According to PET-OMat-S (machine-learned potential), the (10-10) surface of AlCu (R-3m) (6.4 Å film) has a surface formation energy of 1.05 J/m². According to r2SCAN meta-GGA, the (110) surface of zinc-blende AlP (F-43m) (5.8 Å film) (remark: doubtful: it includes the strain energy of another functional's geometry) has a surface formation energy of 1.10 J/m². At the DFT (PBE) level, Al5InP2As3Sb (P1) shows a heat of formation of -0.42 eV atom⁻¹. At the DFT (PBEsol) level, a (11-20) slab of Ca3S2Se (P-6m2) (t_film = 6.0 Å) shows a surface formation energy of 0.89 J/m². According to MACE-MPA-0 (machine-learned potential), a two-dimensional structure of PdNb2O3S3 (Cm) (1L nanosheet) (remark: doubtful: it includes the strain energy of another functional's geometry) has a heat of formation of -1.28 eV atom⁻¹. At the DFT-LDA level, a two-dimensional structure of gallium selenide (GaSe) (P-6m2) (2 ML) shows an electron affinity (EA) of 4.07 eV. Experimentally, GaSe (phase not stated) has an electron affinity of 3.35 eV. According to r2SCAN meta-GGA, Y15TiN16 (Fmm2) has an a-axis lattice constant of 9.695 Å, a length of lattice vector b of 13.76 Å and a c of 13.77 Å. According to PET-OMAD-S (machine-learned potential), NbMo5 (Cmmm) (remark: without LO-TO splitting) has a maximum zone-center phonon frequency (no LO-TO splitting) of 260 1/cm. At the DFT (PBEsol) level, a (010) film of Y3Sc2InN6 (about 7 Å thick ({110} on the underlying tetragonal axes), with La for the outermost Y) shows a computed smallest direct gap of 0.424 eV. According to DFT-LDA, Mg3NP (Pnma) has an orientationally averaged effective hole mass (harmonic average) of 0.279 m0. At the r2SCAN meta-GGA level, K2NaAlAsP (Ima2) (remark: doubtful: it includes the strain energy of another functional's geometry) shows a mixing enthalpy with respect to Ibam K2NaAlAs2 and Ibam K2NaAlP2 of 0.955 meV/atom. According to HSE06@PBE, a neutral F vacancy (V_F) (4-fold site) in Ba2Zr2N3F3 (P-4m2) (supercell of 30 atoms) has a computed widest DOS gap near the Fermi level EF of 1.410 eV, a computed occupied-unoccupied gap of 1.410 eV, a total spin moment ms of the cell of 1 Bohr magnetons and a maximum atom-resolved spin moment of 0.124 Bohr magnetons.